First-principles data

1. RbNaMgSb [P4/nmm]: r2SCAN formation energy -0.52 eV/atom
2. LiSrGaAl2N4 [P42/m]: r2SCAN+rVV10 formation energy -1.18 eV/atom
3. Lu3S2Se2 [R-3m]: a learned potential, on a structure that the potential relaxed and DFT didn't volume by a learned potential, on a structure that it relaxed and DFT didn't 23.28 Å³ per atom, formation energy by a learned potential, on a structure that it relaxed and DFT didn't -2.071 eV per atom, energy above rivals by a learned potential, on a structure that it relaxed and DFT didn't 134 meV per atom
4. Cu5PtZn3 [Imm2]: r2SCAN formation energy -0.18 eV/atom
5. Li3(O2)F [R-3c]: rev-vdW-DF2 net magnetic moment 0.00 μB/atom
6. BrCdInTe [R3m], temperature: 300: Boltzmann equation in PET-OMat, on a structure that the potential relaxed and DFT didn't mean width of the phonons, as a share of their frequency, at 300 K by the Boltzmann equation in a learned potential 12.10 %
7. In2PTe [P-3m1]: r2SCAN+rVV10 shear modulus 18 GPa, Young's modulus 47 GPa
8. KPrSe3Sn [P3m1], (11-20) slab: r2SCAN+rVV10 surface energy 0.65 J/m2
9. Sc4HO2 [P-42m]: r2SCAN+rVV10 formation energy -1.84 eV/atom
10. AlN5Ti4 [P3m1], wavelength: 800, thickness: 10: r2SCAN yellowness b* 60, chroma C* 61, share of sunlight that a flat surface absorbs 29 %, transmittance of daylight through a film 10 nm thick 77 %, width of the hyperbolic range of photon energy 0.00 eV, contrast of the reflectance between polarisations at 800 nm 1 points
11. BaMgO6Pt2 [Pnma], (001) slab: r2SCAN surface energy 0.91 J/m2
12. Li3O8Ti4 [R-3m]: r2SCAN volume 9.7 Å³/atom
13. ZnPtO3 [R-3]: r2SCAN formation energy -1.01 eV/atom
14. Fe5HfSb4Ta3 [R3m]: r2SCAN bulk modulus 168 GPa
15. Zr2BeSi2As2 [P-4m2]: PBEsol volume 16.6 Å³/atom
16. Au2Be [I4/mmm], (107) slab: r2SCAN work function 5.05 eV
17. GeSi [R-3m], temperature: 300: Boltzmann equation in PET-MAD, on a structure that the potential relaxed and DFT didn't mean lattice thermal conductivity at 300 K by the Boltzmann equation in a learned potential 41.05 W/(m K), lattice thermal conductivity in its best direction at 300 K by the Boltzmann equation in a learned potential 49.66 W/(m K), lattice thermal conductivity in its worst direction at 300 K by the Boltzmann equation in a learned potential 23.82 W/(m K), ratio of the best direction's lattice thermal conductivity to the worst's at 300 K by the Boltzmann equation in a learned potential 2.09, mean lattice thermal conductivity with one isotope of each element at 300 K by the Boltzmann equation in a learned potential 45.31 W/(m K), mean width of the phonons, as a share of their frequency, at 300 K by the Boltzmann equation in a learned potential 0.35 %
18. YScB2N4 [R-3m]: r2SCAN net magnetic moment 0.00 μB/atom
19. Ge2In4MgN8Zn [P1]: r2SCANh computed band gap 1.73 eV
20. Ga2HgSb4Si [I-42m], (211) slab: r2SCAN surface energy 0.57 J/m2
21. Ag2GeTe3 [Cc]: r2SCAN+rVV10 formation energy -0.05 eV/atom
22. CoRuSi2 [P2_1]: r2SCAN formation energy -0.56 eV/atom
23. gallium vanadate [P2/c]: r2SCAN, at 300 K with vibrations volume at 300 K with vibrations by r2SCAN 15.10 Å³ per atom
24. InGeTe2 [P4/mmm]: PBEsol bulk modulus 51 GPa